Task: estimate the HSE06 result for Bi4I2S (No. 12).
Answer: theoretical energy band gap 0.42 eV

Q: What does GW (G₀W₀@r2SCAN) give for CsLi2Cl3 (I4/mmm) (start: r²SCAN)?
A: The theoretical energy band gap is 8.62 eV.

Task: estimate the r2SCAN+rVV10 result for As5Cd6Ra2 (No. 166).
Answer: ΔHf -0.55 eV atom⁻¹

Q: What does r2SCAN give for KOTe2Ti2 (No. 123)?
A: The ρ_calc is 4.71 g/cm^3, the E_coh per atom is 4.61 eV atom⁻¹ and the electronic DOS g(EF) is 0.131 per eV per atom.